Relaxed structures from a DFT study of interstitial O near the interface of amorphous HfO2 on amorphous In2O3

They can include metastable forms and reference structures, such as a clean host or a free molecule. Learned potentials proposed many of the starting structures, and made any amorphous part.

A periodic cell (Hf40In52O159, charge +2), relaxed in HSE06:
251
Lattice="11 0 0 0 11 0 0 0 26.2338" pbc="T T T"
O 7.729 3.659 0.01
O 10.829 9.478 0.009
Hf 5.726 5.35 0.332
O 9.517 7.168 0.314
Hf 7.7 8.092 0.257
O 5.739 9.399 0.347
O 10.936 4.482 0.371
In 1.808 5.544 0.425
O 3.966 6.265 0.44
O 0.962 0.824 0.593
In 9.742 0.197 0.679
O 7.65 0.879 0.759
O 2.642 3.584 0.998
In 4.051 8.184 1.12
O 2.647 9.671 1.109
In 5.663 0.277 1.447
In 0.652 2.847 1.44
O 3.723 1.225 1.632
O 6.643 6.948 1.553
O 8.609 9.39 1.677
In 10.799 8.249 1.834
O 1.589 7.103 1.939
O 9.81 1.91 2.009
In 7.854 2.841 2.053
O 5.57 4.542 2.149
In 2.044 0.142 2.455
O 6.055 1.958 2.66
In 4.176 3.038 2.675
O 0.881 4.623 2.864
O 0.277 10.016 3.057
O 8.163 4.68 3.167
O 4.319 7.446 3.183
O 1.219 1.863 3.349
In 6.297 6.102 3.415
In 7.571 9.359 3.42
O 5.65 10.229 3.395
In 10.105 5.33 3.587
In 2.379 6.348 3.646
O 10.091 7.41 3.667
In 10.154 1.467 4.095
O 8.155 2.065 4.134
O 3.407 4.509 4.108
O 7.237 7.657 4.431
In 1.529 3.542 4.596
In 4.242 8.996 4.616
O 2.736 10.542 4.572
In 6.323 1.038 4.652
O 4.29 2.075 4.654
O 10.351 3.446 4.935
In 0.846 9.548 5.005
O 7.985 10.557 5.036
O 2.325 7.944 5.111
In 8.002 3.85 5.24
O 6.196 5.221 5.348
O 1.134 5.56 5.423
In 9.011 7.574 5.547
O 9.139 5.556 5.673
O 10.693 0.4 5.78
In 4.692 3.799 5.799
In 3.225 0.937 6.152
O 6.604 2.654 6.225
O 5.252 0.081 6.358
O 1.788 2.547 6.397
O 4.865 8.214 6.431
O 10.541 8.788 6.434
In 10.692 4.692 6.797
In 2.355 6.643 6.8
In 9.009 10.345 6.828
O 3.986 5.354 7.101
In 5.788 6.48 7.102
O 7.904 8.403 7.182
O 4.16 2.489 7.494
In 0.349 1.536 7.565
In 5.829 9.581 7.75
O 1.973 10.95 7.688
O 9.841 3.02 7.756
In 6.004 1.567 7.898
O 1.372 5.042 8.078
O 7.489 0 8.313
O 7.025 5.439 8.445
O 9.709 5.816 8.405
O 1.732 7.72 8.399
In 2.882 3.743 8.525
O 10.185 10.994 8.532
In 0.613 9.409 8.585
In 8.227 7.263 8.941
O 5.97 7.901 8.928
O 4.82 0.056 9.169
O 1.563 2.195 9.343
In 9.178 4.013 9.47
In 0.492 6.377 9.477
O 10.091 8.243 9.531
In 2.777 0.436 9.673
O 6.535 2.442 9.688
In 8.692 0.409 10.033
O 4.075 4.377 10.033
In 6.102 4.462 10.034
O 1.544 9.98 10.477
O 9.602 2.151 10.63
O 10.809 4.694 10.584
In 5.516 7.799 10.915
In 5.472 1.065 10.983
O 7.863 7.548 11.036
In 0.611 2.841 11.12
O 7.967 4.422 11.184
O 3.538 7.258 11.191
O 3.546 1.375 11.407
O 0.721 7.054 11.441
O 5.8 5.837 11.622
In 9.851 8.216 11.611
O 5.454 9.865 11.595
O 7.305 0.99 11.843
O 9.236 10.246 11.755
In 3.753 5.305 11.949
In 2.119 8.55 11.884
O 2.009 4.198 12.027
In 8.441 2.777 12.425
In 7.657 6.075 12.613
O 1.007 1.543 12.739
In 0.27 5.389 12.706
O 5.84 9.62 12.944
O 10.29 3.606 13.04
O 4.636 3.637 13.091
O 5.811 8.224 13.103
In 10.737 10.968 13.105
In 2.978 2.426 13.196
O 9.553 6.803 13.196
O 0.239 8.99 13.174
In 7.791 10.629 13.395
O 3.149 9.034 13.601
O 9.214 1.327 13.874
O 7.19 3.281 14.076
O 4.022 6.002 14.196
O 1.625 3.697 14.493
O 6.886 5.884 14.518
O 0.841 6.321 14.519
O 3.66 0.998 14.614
Hf 0.09 2.522 14.693
O 8.829 9.267 14.742
Hf 5.461 4.299 14.788
Hf 10.509 7.852 14.917
Hf 4.394 8.007 14.87
In 2.257 10.412 14.883
O 6.913 0.378 15.145
O 0.499 0.452 15.072
Hf 2.418 5.39 15.503
Hf 7.915 2.223 15.661
O 9.619 3.548 15.664
O 1.116 8.746 15.694
O 6.131 8.322 15.761
O 3.666 3.847 15.955
O 3.826 9.711 16.131
Hf 4.91 0.615 16.205
O 9.317 6.497 16.17
O 5.915 2.603 16.265
O 3.25 7.136 16.339
Hf 7.224 6.829 16.38
O 9.138 0.896 16.583
Hf 8.168 10.103 16.569
O 0.832 2.331 16.675
O 5.747 5.398 16.651
O 10.136 9.67 17.159
Hf 9.389 4.712 17.28
O 1.68 4.994 17.33
Hf 2.193 8.495 17.41
O 6.257 10.658 17.431
Hf 0.031 0.652 17.502
O 7.997 3.248 17.505
O 3.665 1.169 17.63
Hf 2.533 3.062 17.649
O 7.93 8.357 17.675
O 1.61 10.406 17.832
Hf 6.203 4.026 17.987
O 0.604 7.445 18.126
O 7.672 5.64 18.202
O 4.372 3.449 18.55
O 10.572 4.411 18.787
Hf 9.938 8.596 18.883
O 8.386 10.378 18.889
O 1.475 1.607 19.005
O 10.043 1.506 19.097
Hf 6.514 9.668 19.135
O 3.158 9.009 19.189
O 5.831 7.819 19.341
Hf 2.91 0.12 19.386
Hf 1.164 5.776 19.357
O 3.089 6.253 19.535
O 2.094 3.849 19.611
O 8.983 7.204 19.945
O 4.95 10.725 19.901
Hf 0.205 2.881 20.146
O 6.125 4.449 20.059
Hf 7.121 6.378 20.216
O 10.489 9.9 20.278
Hf 8.883 0.576 20.487
Hf 4.074 3.632 20.518
Hf 3.987 7.632 20.484
O 0.428 7.409 20.602
O 7.174 1.778 20.656
O 3.654 1.671 20.801
O 7.12 10.213 21.105
O 0.259 4.872 21.163
O 1.921 10.702 21.223
O 8.403 5.106 21.298
O 9.554 2.444 21.39
O 5.446 6.63 21.458
Hf 5.592 0.754 21.559
Hf 0.824 9.055 21.737
Hf 9.868 6.502 21.848
Hf 7.417 3.479 21.871
O 1.066 2.423 21.99
O 3.164 4.671 21.963
O 7.76 7.546 22.05
O 2.747 8.048 22.012
O 5.345 2.841 22.153
O 9.276 0.08 22.424
O 9.984 8.48 22.648
Hf 2.444 1.034 22.816
O 4.232 10.901 22.757
Hf 8.008 9.509 22.915
Hf 1.295 4.4 22.981
O 0.69 6.441 23.122
O 6.407 4.784 23.196
Hf 10.191 1.74 23.325
Hf 6.364 6.811 23.363
O 6.745 0.318 23.578
O 8.176 2.794 23.579
Hf 4.397 4.36 23.617
O 6.103 8.838 23.647
O 0.787 0.563 23.846
O 2.969 2.78 23.809
O 1.128 9.007 23.827
O 9.297 6.213 23.931
O 4.454 6.419 23.867
O 10.745 3.607 23.981
Hf 2.554 7.275 23.974
O 2.455 5.172 24.495
Hf 4.978 10.28 24.565
Hf 10.432 7.834 24.698
O 8.546 8.959 24.81
O 3.103 0.409 24.872
O 3.466 8.86 24.993
O 9.311 1.131 25.079
Hf 7.361 1.732 25.122
In 9.37 4.635 25.282
O 6.857 6.566 25.348
O 4.977 3.795 25.483
Hf 1.687 10.127 25.531
O 5.43 1.058 25.642
O 1.218 7.271 25.58
In 3.519 2.205 25.883

A periodic cell (Hf40In52O159, charge +2), relaxed in HSE06:
251
Lattice="11 0 0 0 11 0 0 0 26.2338" pbc="T T T"
O 7.727 3.663 0.005
O 10.827 9.483 0.005
Hf 5.724 5.355 0.327
O 9.515 7.173 0.31
Hf 7.698 8.097 0.253
O 5.737 9.403 0.342
O 10.933 4.487 0.366
In 1.805 5.548 0.421
O 3.963 6.269 0.435
O 0.96 0.829 0.588
In 9.74 0.202 0.675
O 7.648 0.883 0.754
O 2.64 3.588 0.993
In 4.048 8.188 1.115
O 2.644 9.676 1.104
In 5.661 0.282 1.442
In 0.649 2.852 1.435
O 6.64 6.953 1.548
O 3.721 1.23 1.627
O 8.607 9.395 1.673
In 10.796 8.254 1.83
O 1.587 7.108 1.934
O 9.808 1.915 2.004
In 7.852 2.846 2.049
O 5.568 4.547 2.144
In 2.042 0.147 2.45
O 6.053 1.962 2.655
In 4.173 3.043 2.671
O 0.879 4.628 2.86
O 0.275 10.021 3.053
O 8.161 4.685 3.162
O 4.316 7.45 3.178
O 1.217 1.868 3.344
In 6.294 6.107 3.41
In 7.569 9.364 3.415
O 5.648 10.233 3.391
In 10.102 5.334 3.582
In 2.377 6.353 3.642
O 10.089 7.414 3.662
In 10.152 1.471 4.09
O 8.152 2.07 4.129
O 3.404 4.513 4.104
O 7.235 7.661 4.426
In 6.32 1.043 4.647
O 4.288 2.08 4.649
In 1.527 3.546 4.591
In 4.24 9 4.611
O 2.733 10.547 4.567
O 10.349 3.451 4.931
In 0.844 9.553 5
O 7.983 10.562 5.032
O 2.323 7.949 5.106
In 8 3.855 5.235
O 6.194 5.225 5.344
O 1.131 5.564 5.418
In 9.008 7.579 5.542
O 9.136 5.56 5.668
O 10.691 0.404 5.775
In 4.69 3.803 5.795
In 3.223 0.941 6.147
O 6.602 2.659 6.22
O 5.249 0.086 6.354
O 1.786 2.551 6.392
O 4.864 8.218 6.426
O 10.539 8.792 6.43
In 10.69 4.696 6.792
In 2.352 6.647 6.795
In 9.007 10.349 6.823
O 3.983 5.358 7.097
In 5.786 6.485 7.098
O 7.902 8.408 7.177
O 4.158 2.493 7.489
In 0.347 1.541 7.56
In 5.827 9.585 7.745
O 1.971 10.954 7.683
O 9.839 3.024 7.752
In 6.001 1.571 7.893
O 1.37 5.047 8.073
O 7.487 0.004 8.308
O 7.022 5.443 8.44
O 9.707 5.82 8.401
O 1.73 7.724 8.394
In 2.88 3.748 8.521
O 10.182 10.998 8.527
In 0.61 9.414 8.58
In 8.225 7.268 8.936
O 5.967 7.905 8.924
O 4.818 0.06 9.164
O 1.561 2.2 9.338
In 9.177 4.016 9.465
In 0.489 6.382 9.472
O 10.089 8.248 9.526
In 2.775 0.44 9.668
O 6.534 2.446 9.683
In 8.69 0.413 10.028
O 4.073 4.381 10.028
In 6.1 4.466 10.029
O 1.542 9.984 10.473
O 9.6 2.156 10.625
O 10.807 4.699 10.579
In 5.514 7.803 10.911
In 5.47 1.069 10.979
O 7.861 7.552 11.031
In 0.609 2.845 11.116
O 7.965 4.426 11.179
O 3.536 7.263 11.186
O 3.544 1.379 11.402
O 0.719 7.058 11.436
O 5.798 5.841 11.617
In 9.848 8.22 11.606
O 5.453 9.869 11.591
O 9.235 10.25 11.75
O 7.303 0.995 11.839
In 3.751 5.309 11.944
In 2.116 8.554 11.88
O 2.007 4.203 12.023
In 8.439 2.782 12.421
In 7.655 6.079 12.608
O 1.005 1.547 12.735
In 0.268 5.393 12.702
O 5.838 9.624 12.94
O 10.288 3.61 13.035
O 4.634 3.641 13.087
O 5.81 8.227 13.098
In 10.735 10.972 13.1
In 2.977 2.43 13.192
O 9.551 6.808 13.192
O 0.237 8.995 13.169
In 7.789 10.634 13.391
O 3.147 9.038 13.597
O 9.212 1.331 13.869
O 7.188 3.285 14.072
O 4.021 6.006 14.191
O 1.623 3.701 14.488
O 6.884 5.888 14.513
O 0.839 6.325 14.515
O 3.658 1.003 14.61
Hf 0.089 2.527 14.689
O 8.828 9.272 14.738
Hf 5.459 4.303 14.784
Hf 10.508 7.856 14.913
Hf 4.392 8.011 14.865
In 2.256 10.416 14.879
O 6.911 0.382 15.141
O 0.497 0.457 15.068
Hf 2.417 5.394 15.499
Hf 7.914 2.228 15.657
O 9.617 3.552 15.66
O 1.114 8.75 15.69
O 6.129 8.326 15.757
O 3.664 3.852 15.951
O 3.824 9.716 16.126
Hf 4.908 0.619 16.201
O 9.315 6.501 16.166
O 5.913 2.607 16.261
O 3.248 7.141 16.334
Hf 7.223 6.833 16.376
O 9.136 0.9 16.578
O 5.745 5.402 16.647
Hf 8.166 10.108 16.564
O 0.83 2.335 16.671
O 10.134 9.674 17.156
Hf 9.387 4.716 17.276
O 1.678 4.998 17.325
Hf 2.192 8.5 17.406
O 6.255 10.662 17.427
Hf 0.029 0.656 17.498
O 7.995 3.252 17.5
O 3.663 1.174 17.626
Hf 2.531 3.066 17.645
O 7.928 8.361 17.672
O 1.608 10.411 17.828
Hf 6.201 4.031 17.983
O 0.603 7.449 18.122
O 7.67 5.644 18.198
O 4.37 3.453 18.546
O 10.569 4.416 18.783
Hf 9.936 8.6 18.88
O 8.384 10.383 18.885
O 1.472 1.611 19.001
O 10.041 1.51 19.093
Hf 6.512 9.672 19.131
O 3.157 9.014 19.185
O 5.829 7.823 19.337
Hf 2.908 0.125 19.382
Hf 1.162 5.78 19.352
O 3.087 6.257 19.53
O 2.092 3.854 19.607
O 8.981 7.208 19.941
O 4.948 10.73 19.897
Hf 0.203 2.886 20.142
O 6.123 4.454 20.055
Hf 7.119 6.382 20.212
O 10.487 9.905 20.275
Hf 8.881 0.58 20.483
Hf 4.072 3.636 20.514
Hf 3.985 7.636 20.48
O 0.426 7.413 20.597
O 7.172 1.783 20.651
O 3.652 1.675 20.797
O 7.118 10.217 21.101
O 0.257 4.876 21.159
O 1.92 10.706 21.219
O 8.401 5.111 21.294
O 9.552 2.449 21.386
O 5.444 6.634 21.454
Hf 5.59 0.758 21.555
Hf 0.822 9.059 21.733
Hf 9.866 6.506 21.844
Hf 7.415 3.483 21.867
O 1.064 2.427 21.986
O 3.162 4.676 21.958
O 7.758 7.551 22.045
O 2.745 8.052 22.008
O 5.343 2.845 22.149
O 9.274 0.084 22.42
O 9.982 8.485 22.644
Hf 2.442 1.039 22.811
O 4.23 10.905 22.753
Hf 8.006 9.514 22.911
Hf 1.293 4.404 22.977
O 0.688 6.445 23.118
O 6.405 4.788 23.192
Hf 10.19 1.744 23.32
Hf 6.362 6.815 23.359
O 6.743 0.322 23.574
O 8.175 2.799 23.575
Hf 4.395 4.364 23.613
O 6.101 8.843 23.642
O 0.785 0.567 23.842
O 2.966 2.785 23.804
O 1.126 9.011 23.823
O 9.295 6.217 23.927
O 4.452 6.423 23.863
O 10.743 3.612 23.977
Hf 2.552 7.28 23.97
O 2.453 5.176 24.491
Hf 4.976 10.285 24.561
Hf 10.43 7.838 24.693
O 8.544 8.964 24.806
O 3.101 0.413 24.867
O 3.463 8.864 24.989
O 9.309 1.135 25.075
Hf 7.359 1.736 25.117
In 9.367 4.639 25.278
O 6.855 6.571 25.343
O 4.975 3.8 25.479
Hf 1.685 10.132 25.526
O 5.428 1.062 25.637
O 1.216 7.275 25.576
In 3.517 2.21 25.878

A periodic cell (Hf40In52O159, charge +1, net moment 1 μB), relaxed in HSE06:
251
Lattice="11 0 0 0 11 0 0 0 26.2338" pbc="T T T"
O 10.858 9.491 0.019
O 9.525 7.155 0.3
Hf 7.715 8.094 0.252
O 5.766 9.415 0.323
O 10.979 4.542 0.424
Hf 5.626 5.456 0.364
O 3.91 6.384 0.517
In 9.806 0.215 0.642
O 1.036 0.854 0.559
In 1.807 5.647 0.553
O 7.72 0.844 0.748
O 2.715 3.647 0.988
O 2.7 9.727 1.081
In 4.12 8.275 1.288
In 5.729 0.307 1.42
In 0.759 2.882 1.393
O 3.799 1.27 1.617
O 6.61 7.023 1.618
O 8.648 9.336 1.691
O 9.905 1.949 1.909
In 10.766 8.313 1.88
In 7.943 2.829 2.047
O 1.565 7.236 2.028
O 5.622 4.563 2.139
In 2.112 0.173 2.441
O 6.134 1.983 2.65
In 4.229 3.058 2.705
O 1.044 4.766 2.888
O 8.316 4.655 3.067
O 0.245 10.153 3.065
O 1.372 1.966 3.277
O 4.227 7.59 3.284
O 5.678 10.217 3.312
In 6.612 5.9 3.434
In 7.517 9.226 3.375
In 10.196 5.329 3.596
In 2.401 6.454 3.747
O 10.108 7.431 3.72
In 10.32 1.464 3.935
O 8.287 1.994 4.119
O 3.531 4.526 4.156
O 7.249 7.562 4.453
O 2.723 10.594 4.506
In 6.386 0.98 4.594
In 1.621 3.625 4.63
O 4.401 2.041 4.666
O 10.48 3.437 4.787
In 4.256 9.078 4.766
In 0.846 9.599 5.012
O 7.922 10.435 5
O 2.279 8.053 5.243
O 6.449 5.03 5.406
In 8.336 3.606 5.488
O 1.333 5.602 5.55
In 9.032 7.531 5.61
O 10.769 0.482 5.683
O 9.269 5.503 5.654
In 4.829 3.754 5.811
In 3.267 0.903 6.13
O 6.747 2.424 6.234
O 5.169 10.77 6.194
O 1.9 2.572 6.397
O 10.43 8.908 6.444
O 4.697 7.968 6.528
In 9.069 10.552 6.665
In 2.663 6.748 6.94
In 10.817 4.965 6.965
In 6.068 6.386 7.09
O 7.657 7.92 7.138
O 4.221 5.258 7.206
In 0.407 1.643 7.494
O 4.265 2.385 7.477
O 9.723 3.15 7.451
O 1.978 10.937 7.619
In 5.793 9.384 7.757
In 6.063 1.41 7.886
O 1.598 5.032 8.127
O 7.51 10.803 8.162
O 10.257 0.133 8.343
O 10.127 6.471 8.261
In 3.02 3.655 8.535
O 1.751 7.71 8.525
In 0.478 9.306 8.549
O 7.309 5.197 8.593
In 8.335 7.203 9.022
O 5.965 7.709 8.98
O 4.808 10.963 9.023
O 1.563 2.206 9.348
In 8.76 3.591 9.322
In 2.726 0.385 9.591
O 6.693 2.411 9.595
O 9.629 8.914 9.636
In 0.732 6.116 9.667
In 8.848 10.938 9.91
O 10.467 4.467 10.056
O 4.077 4.241 10.172
In 6.067 4.467 10.152
O 1.428 9.999 10.423
O 9.427 1.899 10.588
In 5.622 0.759 10.862
In 5.638 7.955 10.985
In 0.427 2.96 11.058
O 7.931 7.343 11.099
O 6.469 9.872 11.245
O 3.659 1.135 11.325
O 7.855 4.331 11.287
O 3.583 7.438 11.256
O 0.474 7.194 11.405
O 1.695 4.778 11.556
O 5.739 5.927 11.687
In 9.692 8.302 11.746
In 2.005 8.608 11.857
O 9.121 10.364 11.933
In 3.674 5.42 11.976
O 6.842 1.31 12.367
In 8.357 2.696 12.419
O 1.014 1.641 12.677
In 7.656 5.928 12.695
O 10.258 3.7 12.876
In 0.209 5.547 12.902
In 3.088 2.189 13.036
O 4.422 3.709 13.122
In 10.614 0.071 13.183
In 7.404 10.512 13.203
O 9.485 6.83 13.333
O 5.652 8.193 13.294
O 0.145 9.084 13.265
O 3.02 9.014 13.602
O 5.578 9.411 13.746
O 9.271 1.535 13.959
O 7.161 3.443 14.172
O 1.575 3.921 14.243
O 3.912 6.04 14.256
O 3.66 0.951 14.59
Hf 0.109 2.659 14.607
O 6.76 5.957 14.56
O 8.611 9.278 14.638
O 0.738 6.446 14.706
Hf 5.374 4.32 14.82
In 2.203 10.421 14.865
Hf 4.251 8.037 14.988
O 6.901 0.408 15.142
O 0.506 0.569 15.071
Hf 10.393 8.037 15.089
Hf 2.335 5.429 15.535
Hf 7.92 2.232 15.608
O 9.666 3.627 15.649
O 1.14 8.822 15.736
O 5.962 8.253 15.946
O 3.559 3.834 15.965
Hf 4.889 0.642 16.221
O 3.711 9.747 16.21
O 5.874 2.587 16.285
O 9.224 6.527 16.251
Hf 7.127 6.795 16.439
O 3.167 7.129 16.45
Hf 8.073 10.105 16.472
O 9.137 0.843 16.576
O 0.872 2.438 16.605
O 5.681 5.327 16.696
O 9.983 9.341 16.851
Hf 9.386 4.744 17.289
Hf 0.05 0.802 17.427
O 1.638 5.013 17.379
O 6.214 10.678 17.427
O 8.017 3.246 17.459
Hf 2.134 8.541 17.469
O 3.613 1.168 17.633
Hf 2.541 3.122 17.682
O 7.789 8.378 17.724
O 1.416 10.418 17.941
Hf 6.218 3.976 18.014
O 7.622 5.614 18.236
O 0.552 7.471 18.171
O 4.378 3.428 18.58
O 10.553 4.434 18.821
Hf 9.821 8.611 18.787
O 8.439 10.384 18.797
O 1.47 1.688 18.965
O 10.055 1.541 19.06
Hf 6.531 9.664 19.105
O 3.118 9.064 19.23
Hf 2.885 0.157 19.403
Hf 1.152 5.808 19.397
O 5.809 7.84 19.39
O 3.073 6.313 19.545
O 2.108 3.897 19.66
O 9.002 7.194 19.911
O 4.949 10.73 19.897
O 6.117 4.445 20.088
Hf 0.208 2.917 20.16
Hf 7.112 6.384 20.233
O 10.435 9.853 20.248
Hf 8.921 0.558 20.447
Hf 4.077 3.638 20.55
Hf 3.985 7.668 20.511
O 7.193 1.772 20.621
O 0.47 7.372 20.688
O 3.633 1.676 20.813
O 7.173 10.207 21.051
O 0.253 4.87 21.205
O 1.879 10.739 21.222
O 8.405 5.106 21.291
O 9.572 2.43 21.365
Hf 5.621 0.742 21.548
O 5.439 6.638 21.494
Hf 0.802 9.069 21.73
Hf 7.42 3.47 21.852
Hf 9.873 6.499 21.86
O 1.073 2.441 22.011
O 3.18 4.696 21.989
O 7.772 7.545 22.028
O 2.748 8.063 22.044
O 5.357 2.82 22.152
O 9.314 0.074 22.392
O 9.984 8.478 22.652
O 4.243 10.896 22.736
Hf 2.473 1.052 22.819
Hf 8.027 9.518 22.9
Hf 1.308 4.413 23.029
O 6.419 4.775 23.188
O 0.658 6.426 23.199
Hf 10.22 1.743 23.298
Hf 6.409 6.8 23.38
O 6.764 0.299 23.521
O 8.198 2.755 23.53
Hf 4.409 4.386 23.642
O 6.126 8.829 23.634
O 0.82 0.566 23.846
O 2.987 2.804 23.823
O 1.114 9.006 23.826
O 9.256 6.219 23.931
O 4.5 6.432 23.939
O 10.758 3.6 24.022
Hf 2.574 7.292 24.003
O 2.484 5.197 24.516
Hf 5.002 10.282 24.549
Hf 10.451 7.831 24.702
O 8.555 8.96 24.804
O 3.147 0.438 24.864
O 3.474 8.905 24.94
O 9.346 1.085 25.03
Hf 7.425 1.736 25.113
In 9.416 4.673 25.323
O 6.859 6.556 25.389
O 5.003 3.857 25.516
Hf 1.723 10.144 25.511
O 5.489 1.079 25.611
O 1.244 7.307 25.607
In 3.571 2.229 25.889
O 7.85 3.566 26.206

A periodic cell (Hf40In52O159), relaxed in HSE06:
251
Lattice="11 0 0 0 11 0 0 0 26.2338" pbc="T T T"
O 10.874 9.499 0.029
Hf 7.72 8.12 0.242
O 9.521 7.159 0.286
O 5.791 9.452 0.293
O 0.002 4.55 0.415
Hf 5.588 5.505 0.363
O 3.887 6.451 0.527
In 9.834 0.236 0.628
O 1.055 0.853 0.571
In 1.803 5.681 0.559
O 7.74 0.853 0.74
O 2.722 3.675 0.998
O 2.74 9.705 1.099
In 5.736 0.343 1.4
In 0.771 2.905 1.429
In 4.227 8.308 1.37
O 3.791 1.282 1.608
O 6.546 7.108 1.633
O 8.656 9.327 1.692
O 9.917 1.96 1.903
In 10.733 8.317 1.907
In 7.955 2.843 2.042
O 5.581 4.613 2.135
O 1.51 7.218 2.062
In 2.118 0.16 2.449
O 6.122 2.024 2.626
In 4.205 3.077 2.702
O 1.022 4.742 2.911
O 8.3 4.69 3.025
O 0.229 10.152 3.079
O 5.67 10.206 3.241
O 1.371 1.949 3.294
O 4.211 7.582 3.345
In 6.591 5.904 3.446
In 7.5 9.201 3.363
In 10.178 5.317 3.628
O 10.066 7.42 3.743
In 2.368 6.444 3.774
In 10.302 1.428 3.927
O 8.269 1.989 4.089
O 3.496 4.522 4.174
In 6.357 0.956 4.548
O 7.219 7.559 4.471
O 2.694 10.558 4.492
O 4.364 2.028 4.637
In 1.586 3.605 4.668
O 10.447 3.404 4.767
In 4.235 9.055 4.84
In 0.822 9.583 5.04
O 7.916 10.438 4.953
O 2.253 8.027 5.276
O 6.428 5.014 5.412
In 8.331 3.558 5.513
O 1.281 5.572 5.58
In 8.989 7.488 5.645
O 10.724 0.45 5.685
O 9.252 5.462 5.68
In 4.81 3.732 5.803
In 3.227 0.882 6.101
O 5.125 10.709 6.124
O 6.703 2.397 6.185
O 1.839 2.536 6.427
O 10.384 8.874 6.449
O 4.668 7.922 6.6
In 9.022 10.528 6.661
In 10.771 4.915 7.037
In 2.63 6.69 6.965
In 6.034 6.328 7.144
O 4.19 5.203 7.226
O 7.618 7.845 7.18
O 4.235 2.346 7.443
O 9.658 3.072 7.425
In 0.359 1.544 7.522
O 1.923 10.898 7.543
In 6.021 1.329 7.793
In 5.782 9.303 7.838
O 7.441 10.747 8.056
O 1.573 4.961 8.156
O 10.097 6.453 8.297
O 10.169 0.048 8.387
In 2.985 3.573 8.545
O 1.689 7.627 8.521
O 7.286 5.119 8.6
In 0.368 9.191 8.552
O 4.745 10.904 8.911
In 8.284 7.129 9.085
O 5.957 7.62 9.08
In 8.694 3.437 9.326
O 1.533 2.108 9.38
In 2.7 0.265 9.522
O 6.652 2.348 9.523
In 0.706 6.044 9.711
O 9.588 8.815 9.712
O 10.428 4.347 9.939
In 8.7 10.748 10.014
O 4.057 4.119 10.197
In 6.041 4.442 10.161
O 1.451 9.85 10.294
O 9.343 1.766 10.615
In 5.698 0.735 10.711
O 6.721 9.937 10.772
In 0.385 2.919 11.042
In 5.676 7.956 11.131
O 3.733 1.01 11.206
O 7.924 7.245 11.17
O 3.566 7.403 11.235
O 7.812 4.188 11.303
O 0.457 7.127 11.444
O 1.658 4.737 11.521
O 5.732 5.866 11.696
In 9.666 8.209 11.84
In 1.979 8.581 11.831
In 3.647 5.413 11.938
O 8.983 10.232 12.103
O 6.685 1.174 12.448
In 8.298 2.523 12.418
O 1.169 0.344 12.724
In 7.647 5.8 12.727
O 1.284 1.789 12.811
O 10.288 3.589 12.815
In 3.432 2.082 12.891
In 0.232 5.483 12.988
O 4.472 3.755 13.109
O 5.785 8.675 13.137
In 7.113 10.247 13.188
O 0.105 8.902 13.344
O 9.474 6.671 13.392
O 3.072 9.02 13.526
In 10.23 10.764 13.684
O 9.273 1.577 14.031
O 7.183 3.45 14.161
O 3.969 6.092 14.165
O 1.455 4.093 14.31
O 3.722 0.972 14.559
Hf 0.117 2.687 14.647
O 6.712 5.99 14.578
Hf 4.478 8.104 14.696
O 8.757 9.349 14.68
In 2.187 10.492 14.659
Hf 5.403 4.333 14.829
O 0.783 6.498 14.786
O 6.881 0.348 15.139
O 0.471 0.624 15.236
Hf 10.461 7.988 15.175
Hf 2.428 5.532 15.535
Hf 7.915 2.207 15.624
O 9.641 3.64 15.653
O 1.165 8.959 15.705
O 6.164 8.429 15.783
O 3.578 3.867 15.923
O 3.801 9.791 16.042
Hf 4.906 0.603 16.209
O 5.888 2.611 16.268
O 9.182 6.517 16.276
O 3.322 7.241 16.313
Hf 7.116 6.846 16.45
Hf 8.059 10.068 16.511
O 9.119 0.821 16.604
O 0.872 2.537 16.648
O 5.684 5.362 16.718
O 9.995 9.303 16.918
Hf 9.364 4.743 17.3
Hf 2.271 8.622 17.331
Hf 0.092 0.825 17.416
O 1.784 5.098 17.4
O 8.017 3.234 17.484
O 6.237 10.721 17.487
O 3.627 1.172 17.619
Hf 2.573 3.157 17.659
O 7.763 8.378 17.759
Hf 6.23 3.992 18.018
O 1.446 10.441 17.963
O 0.684 7.517 18.097
O 7.627 5.618 18.259
O 4.402 3.428 18.578
O 10.611 4.492 18.779
O 8.484 10.371 18.831
Hf 9.957 8.626 18.85
O 1.497 1.715 18.966
O 10.068 1.594 19.051
Hf 6.571 9.68 19.138
O 3.184 9.077 19.164
Hf 1.219 5.861 19.343
Hf 2.909 0.178 19.392
O 5.824 7.856 19.393
O 2.131 3.923 19.646
O 3.145 6.295 19.607
O 9.019 7.226 19.912
O 4.964 10.733 19.93
Hf 0.234 2.963 20.138
O 6.121 4.475 20.097
Hf 7.127 6.411 20.231
O 10.492 9.932 20.28
Hf 8.951 0.598 20.439
Hf 4.087 3.676 20.542
Hf 4.012 7.717 20.506
O 7.211 1.803 20.622
O 0.455 7.464 20.603
O 3.662 1.71 20.807
O 7.191 10.243 21.071
O 0.279 4.93 21.178
O 1.928 10.757 21.226
O 8.424 5.138 21.29
O 9.599 2.477 21.358
Hf 5.634 0.777 21.549
O 5.459 6.682 21.508
Hf 0.836 9.108 21.745
Hf 7.436 3.5 21.85
Hf 9.893 6.538 21.838
O 1.099 2.485 21.997
O 3.195 4.716 21.998
O 7.794 7.577 22.03
O 2.759 8.095 22.038
O 5.372 2.855 22.158
O 9.322 0.12 22.392
O 10.002 8.517 22.65
O 4.263 10.941 22.747
Hf 2.489 1.085 22.82
Hf 8.044 9.556 22.9
Hf 1.318 4.458 23.007
O 6.44 4.804 23.191
O 0.687 6.484 23.157
Hf 10.24 1.784 23.288
Hf 6.431 6.827 23.382
O 6.786 0.321 23.534
O 8.211 2.776 23.522
Hf 4.427 4.406 23.64
O 6.146 8.854 23.638
O 0.833 0.6 23.823
O 3.011 2.825 23.833
O 1.13 9.039 23.838
O 9.283 6.251 23.922
O 10.768 3.648 24.003
O 4.522 6.452 23.957
Hf 2.593 7.319 24.003
O 2.486 5.228 24.506
Hf 5.018 10.31 24.552
Hf 10.462 7.866 24.698
O 8.57 8.993 24.811
O 3.152 0.455 24.878
O 3.493 8.934 24.916
O 9.374 1.116 25.024
Hf 7.45 1.756 25.109
In 9.431 4.712 25.329
O 6.871 6.568 25.403
O 4.997 3.899 25.526
Hf 1.76 10.139 25.539
O 5.5 1.123 25.603
O 1.252 7.33 25.598
In 3.572 2.253 25.892
O 7.879 3.574 26.197
